First-principles data

LDA on r²SCAN+rVV10 geometries run on polar o-phase (Pca21) ZrO2 (001) film with 6 layers of metal ions and vacuum on both sides, polar c axis, in-plane lattice parameters relaxed, as-cut surface areas, clean surfaces, faces labeled by the as-cut polarization (remark: not checked against measurements) finished: parent-crystal ΔE vs. bulk monoclinic (P21/c) = 40.1 meV per cation
HSE06 on r²SCAN+rVV10 geometries run on a free-standing (001) film of 4 cation layers cut from polar orthorhombic (Pca21) Hf0.5Zr0.5O2, polar axis c, Hf and Zr in alternate planes, bare, faces named by its polarization as cut (remark: not checked against measurements) finished: parent-crystal ΔE vs. bulk monoclinic (P21/c) = 67.1 meV per cation
LDA on r²SCAN+rVV10 geometries run on freestanding HfO2 membrane with (110) faces and 8 cation layers, derived from the cubic Fm-3m polymorph, 36 Å² surface cell, 2 H2O added to each of the top and bottom faces (remark: not checked against measurements) finished: parent-crystal ΔE vs. bulk monoclinic (P21/c) = 166.0 meV per cation